Relaxed structures from a DFT study of Zr(CH3NCH2)(N(CH3)2) adsorbed on Al-terminated D023-ZrAl3(110)

They can include metastable forms and reference structures, such as a clean host or a free molecule. Learned potentials proposed many of the starting structures, and made any amorphous part.

A slab (Al66C4H11N2Zr19), relaxed in rev-vdW-DF2 with the first 48 atoms held:
102
Lattice="12.1265 0 0 -0.2084 12.1247 0 0 0 25" pbc="T T F"
Al 6.063 0 6
Al 0.993 1.01 6
Al 8.05 2.021 6
Al 2.979 3.031 6
Al 10.036 4.042 6
Al 4.966 5.052 6
Al -0.104 6.062 6
Al 6.952 7.073 6
Al 1.882 8.083 6
Al 8.938 9.094 6
Al 3.869 10.104 6
Al 10.925 11.114 6
Al 3.529 0.505 7.417
Zr 10.662 1.439 7.417
Zr 5.437 2.602 7.417
Al 0.444 3.537 7.417
Al 7.502 4.546 7.417
Zr 2.508 5.481 7.417
Zr 9.41 6.644 7.417
Al 4.416 7.579 7.417
Al 11.474 8.588 7.417
Zr 6.481 9.523 7.417
Zr 1.256 10.685 7.417
Al 8.389 11.62 7.417
Al 6.063 0 8.834
Al 0.993 1.01 8.834
Al 8.05 2.021 8.834
Al 2.979 3.031 8.834
Al 10.036 4.042 8.834
Al 4.966 5.052 8.834
Al -0.104 6.062 8.834
Al 6.952 7.073 8.834
Al 1.882 8.083 8.834
Al 8.938 9.094 8.834
Al 3.869 10.104 8.834
Al 10.925 11.114 8.834
Zr 3.451 0.581 10.25
Al 10.584 1.516 10.25
Al 5.515 2.525 10.25
Zr 0.522 3.46 10.25
Zr 7.423 4.623 10.25
Al 2.43 5.558 10.25
Al 9.488 6.567 10.25
Zr 4.495 7.502 10.25
Zr 11.396 8.665 10.25
Al 6.403 9.599 10.25
Al 1.334 10.608 10.25
Zr 8.467 11.543 10.25
Al 8.053 2.019 11.587
Al 10.029 4.038 11.574
Al 12.017 6.043 11.627
Al 1.897 8.078 11.62
Al 3.868 10.106 11.569
Al 5.86 12.122 11.588
Al 1.016 1.014 11.73
Al 2.966 3.02 11.721
Al 4.979 5.062 11.723
Al 6.944 7.051 11.726
Al 8.938 9.094 11.691
Al 10.926 11.121 11.694
Zr 5.449 2.584 13.049
Zr 2.502 5.491 13.041
Zr 10.668 1.451 13.051
Zr 9.415 6.617 13.054
Al 11.435 8.598 13.064
Zr 6.498 9.52 13.06
Zr 1.261 10.647 13.103
Al 3.465 0.567 13.416
Al 0.494 3.517 13.372
Al 7.444 4.587 13.393
Al 4.496 7.506 13.401
Al 8.496 11.522 13.372
Al 8.061 2.002 14.239
Al 10.035 4.029 14.223
Al 3.911 10.124 14.191
Al 5.882 12.119 14.239
Al 12.006 6.1 14.31
Al 1.992 8.051 14.407
Al 1.013 1.089 14.544
Al 2.966 3.037 14.532
Al 4.979 5.049 14.536
Al 6.927 7.018 14.547
Al 8.851 8.976 14.641
Al 11.016 11.284 14.641
Zr 11.694 8.822 15.741
N 1.561 8.161 16.422
N 9.612 9.205 16.422
H 9.497 11.358 16.486
H 1.862 6.084 16.631
C 10.222 10.524 16.553
H 1.216 10.258 16.677
H 2.863 9.785 16.982
C 1.824 9.424 17.12
C 2.072 7.012 17.181
H 3.165 7.087 17.326
H 8.682 7.598 17.408
H 10.759 10.646 17.522
C 9.004 8.628 17.622
H 8.126 9.214 17.945
H 1.595 6.949 18.177
H 1.611 9.344 18.202
H 9.724 8.604 18.462

A slab (Al66C4H11N2Zr19), relaxed in rev-vdW-DF2 with the first 48 atoms held:
102
Lattice="12.1265 0 0 -0.2084 12.1247 0 0 0 25" pbc="T T F"
Al 6.063 0 6
Al 0.993 1.01 6
Al 8.05 2.021 6
Al 2.979 3.031 6
Al 10.036 4.042 6
Al 4.966 5.052 6
Al -0.104 6.062 6
Al 6.952 7.073 6
Al 1.882 8.083 6
Al 8.938 9.094 6
Al 3.869 10.104 6
Al 10.925 11.114 6
Al 3.529 0.505 7.417
Zr 10.662 1.439 7.417
Zr 5.437 2.602 7.417
Al 0.444 3.537 7.417
Al 7.502 4.546 7.417
Zr 2.508 5.481 7.417
Zr 9.41 6.644 7.417
Al 4.416 7.579 7.417
Al 11.474 8.588 7.417
Zr 6.481 9.523 7.417
Zr 1.256 10.685 7.417
Al 8.389 11.62 7.417
Al 6.063 0 8.834
Al 0.993 1.01 8.834
Al 8.05 2.021 8.834
Al 2.979 3.031 8.834
Al 10.036 4.042 8.834
Al 4.966 5.052 8.834
Al -0.104 6.062 8.834
Al 6.952 7.073 8.834
Al 1.882 8.083 8.834
Al 8.938 9.094 8.834
Al 3.869 10.104 8.834
Al 10.925 11.114 8.834
Zr 3.451 0.581 10.25
Al 10.584 1.516 10.25
Al 5.515 2.525 10.25
Zr 0.522 3.46 10.25
Zr 7.423 4.623 10.25
Al 2.43 5.558 10.25
Al 9.488 6.567 10.25
Zr 4.495 7.502 10.25
Zr 11.396 8.665 10.25
Al 6.403 9.599 10.25
Al 1.334 10.608 10.25
Zr 8.467 11.543 10.25
Al 8.044 2.001 11.627
Al 10.051 4.036 11.62
Al -0.104 6.064 11.569
Al 1.887 8.081 11.588
Al 3.872 10.102 11.587
Al 5.848 12.121 11.574
Al 1.006 1.02 11.723
Al 2.971 3.009 11.726
Al 4.965 5.053 11.691
Al 6.953 7.079 11.694
Al 8.961 9.098 11.73
Al 10.911 11.103 11.721
Zr 10.656 1.451 13.04
Zr 1.269 10.668 13.049
Zr 5.443 2.576 13.054
Al 7.461 4.558 13.065
Zr 2.526 5.479 13.06
Zr 9.416 6.605 13.102
Zr 6.486 9.534 13.05
Al 3.472 0.545 13.393
Al 0.523 3.465 13.401
Al 4.524 7.48 13.372
Al 11.411 8.65 13.416
Al 8.439 11.6 13.373
Al -0.062 6.083 14.191
Al 1.909 8.077 14.239
Al 3.88 10.085 14.239
Al 5.855 12.112 14.223
Al 8.034 2.059 14.31
Al 10.146 4.01 14.408
Al 1.007 1.007 14.535
Al 2.954 2.977 14.547
Al 8.958 9.172 14.544
Al 10.912 11.121 14.532
Al 4.878 4.934 14.642
Al 7.044 7.242 14.64
Zr 7.722 4.778 15.742
N 9.715 4.117 16.424
N 5.642 5.164 16.422
H 5.522 7.316 16.49
H 10.012 2.038 16.632
C 6.251 6.484 16.553
H 9.376 6.215 16.685
H 11.022 5.735 16.987
C 9.982 5.378 17.125
C 10.223 2.965 17.182
H 11.317 3.038 17.327
H 4.708 3.56 17.411
H 6.79 6.606 17.52
C 5.031 4.591 17.622
H 4.152 5.178 17.942
H 9.747 2.903 18.178
H 9.768 5.296 18.206
H 5.749 4.568 18.465

A slab (Al66C4H11N2Zr19), relaxed in rev-vdW-DF2 with the first 48 atoms held:
102
Lattice="12.1265 0 0 -0.2084 12.1247 0 0 0 25" pbc="T T F"
Al 6.063 0 6
Al 0.993 1.01 6
Al 8.05 2.021 6
Al 2.979 3.031 6
Al 10.036 4.042 6
Al 4.966 5.052 6
Al -0.104 6.062 6
Al 6.952 7.073 6
Al 1.882 8.083 6
Al 8.938 9.094 6
Al 3.869 10.104 6
Al 10.925 11.114 6
Al 3.529 0.505 7.417
Zr 10.662 1.439 7.417
Zr 5.437 2.602 7.417
Al 0.444 3.537 7.417
Al 7.502 4.546 7.417
Zr 2.508 5.481 7.417
Zr 9.41 6.644 7.417
Al 4.416 7.579 7.417
Al 11.474 8.588 7.417
Zr 6.481 9.523 7.417
Zr 1.256 10.685 7.417
Al 8.389 11.62 7.417
Al 6.063 0 8.834
Al 0.993 1.01 8.834
Al 8.05 2.021 8.834
Al 2.979 3.031 8.834
Al 10.036 4.042 8.834
Al 4.966 5.052 8.834
Al -0.104 6.062 8.834
Al 6.952 7.073 8.834
Al 1.882 8.083 8.834
Al 8.938 9.094 8.834
Al 3.869 10.104 8.834
Al 10.925 11.114 8.834
Zr 3.451 0.581 10.25
Al 10.584 1.516 10.25
Al 5.515 2.525 10.25
Zr 0.522 3.46 10.25
Zr 7.423 4.623 10.25
Al 2.43 5.558 10.25
Al 9.488 6.567 10.25
Zr 4.495 7.502 10.25
Zr 11.396 8.665 10.25
Al 6.403 9.599 10.25
Al 1.334 10.608 10.25
Zr 8.467 11.543 10.25
Al 6.065 0.001 11.587
Al 8.052 2.011 11.584
Al 10.045 4.044 11.639
Al 12.02 6.065 11.577
Al 1.882 8.079 11.589
Al 3.874 10.101 11.592
Al 1.008 1.023 11.724
Al 2.974 3.008 11.734
Al 4.957 5.053 11.697
Al 6.952 7.078 11.691
Al 8.96 9.103 11.728
Al 10.919 11.098 11.722
Zr 10.658 1.437 13.039
Zr 2.488 5.478 13.049
Zr 5.477 2.603 13.109
Al 7.462 4.616 13.066
Zr 9.429 6.632 13.063
Zr 6.486 9.514 13.064
Zr 1.279 10.673 13.053
Al 3.477 0.566 13.421
Al 0.463 3.484 13.379
Al 4.516 7.475 13.368
Al 11.433 8.642 13.396
Al 8.469 11.54 13.399
Al 8.086 1.972 14.242
Al -0.094 6.059 14.227
Al 1.903 8.073 14.242
Al 3.88 10.083 14.245
Al 5.858 12.095 14.228
Al 9.985 4.043 14.333
Al 0.996 1.022 14.537
Al 2.899 3.011 14.549
Al 8.994 9.123 14.547
Al 10.933 11.098 14.538
Al 4.784 4.955 14.638
Al 7.067 7.176 14.654
Zr 7.269 4.298 15.806
N 6.825 6.405 16.426
H 4.674 6.506 16.44
C 5.509 5.783 16.532
H 5.67 2.812 17.052
N 7.796 2.824 17.144
H 6.39 1.227 17.335
H 9.864 2.513 17.306
H 8.881 1.025 17.429
H 5.369 5.256 17.501
H 8.373 7.394 17.454
C 6.509 2.302 17.582
C 7.335 7.071 17.628
C 8.923 2.101 17.697
H 6.727 7.958 17.881
H 7.324 6.383 18.492
H 6.351 2.441 18.669
H 8.937 2.171 18.801

A slab (Al66C4H11N2Zr19), relaxed in rev-vdW-DF2 with the first 48 atoms held:
102
Lattice="12.1265 0 0 -0.2084 12.1247 0 0 0 25" pbc="T T F"
Al 6.063 0 6
Al 0.993 1.01 6
Al 8.05 2.021 6
Al 2.979 3.031 6
Al 10.036 4.042 6
Al 4.966 5.052 6
Al -0.104 6.062 6
Al 6.952 7.073 6
Al 1.882 8.083 6
Al 8.938 9.094 6
Al 3.869 10.104 6
Al 10.925 11.114 6
Al 3.529 0.505 7.417
Zr 10.662 1.439 7.417
Zr 5.437 2.602 7.417
Al 0.444 3.537 7.417
Al 7.502 4.546 7.417
Zr 2.508 5.481 7.417
Zr 9.41 6.644 7.417
Al 4.416 7.579 7.417
Al 11.474 8.588 7.417
Zr 6.481 9.523 7.417
Zr 1.256 10.685 7.417
Al 8.389 11.62 7.417
Al 6.063 0 8.834
Al 0.993 1.01 8.834
Al 8.05 2.021 8.834
Al 2.979 3.031 8.834
Al 10.036 4.042 8.834
Al 4.966 5.052 8.834
Al -0.104 6.062 8.834
Al 6.952 7.073 8.834
Al 1.882 8.083 8.834
Al 8.938 9.094 8.834
Al 3.869 10.104 8.834
Al 10.925 11.114 8.834
Zr 3.451 0.581 10.25
Al 10.584 1.516 10.25
Al 5.515 2.525 10.25
Zr 0.522 3.46 10.25
Zr 7.423 4.623 10.25
Al 2.43 5.558 10.25
Al 9.488 6.567 10.25
Zr 4.495 7.502 10.25
Zr 11.396 8.665 10.25
Al 6.403 9.599 10.25
Al 1.334 10.608 10.25
Zr 8.467 11.543 10.25
Al 6.067 -0.001 11.622
Al 8.052 2.023 11.576
Al 10.037 4.045 11.583
Al 12.019 6.061 11.582
Al 1.883 8.077 11.564
Al 3.859 10.11 11.61
Al 1.015 1.028 11.722
Al 2.969 3.016 11.727
Al 4.971 5.052 11.72
Al 6.936 7.042 11.71
Al 8.959 9.105 11.704
Al 10.921 11.116 11.698
Zr 10.659 1.46 13.042
Zr 2.49 5.486 13.049
Zr 9.4 6.648 13.036
Zr 6.465 9.507 13.021
Zr 1.261 10.669 13.038
Zr 5.452 2.585 13.052
Al 3.503 0.531 13.387
Al 0.512 3.472 13.414
Al 7.432 4.609 13.419
Al 4.436 7.538 13.415
Al 11.382 8.655 13.417
Al 8.478 11.543 13.377
Al 8.071 2.022 14.228
Al 10.03 4.057 14.233
Al 11.993 6.061 14.231
Al 1.817 8.063 14.19
Al 6.12 0.023 14.312
Al 3.753 10.114 14.398
Al 1.025 1.014 14.544
Al 4.959 5.052 14.537
Al 10.943 11.13 14.494
Al 2.977 3.004 14.552
Al 6.956 7.034 14.64
Al 8.969 9.111 14.646
Zr 6.219 9.52 15.884
N 4.13 10.042 16.395
N 8.286 9.062 16.511
H 4.468 7.94 16.647
H 3.807 12.117 16.629
H 8.237 6.904 16.65
C 7.575 7.789 16.671
H 2.794 8.42 16.862
C 3.831 8.765 17.055
C 3.554 11.174 17.135
H 2.453 11.095 17.188
H 9.427 10.558 17.454
H 6.996 7.746 17.625
C 9.064 9.54 17.658
H 9.936 8.889 17.848
H 3.988 8.826 18.147
H 3.951 11.21 18.166
H 8.45 9.562 18.577
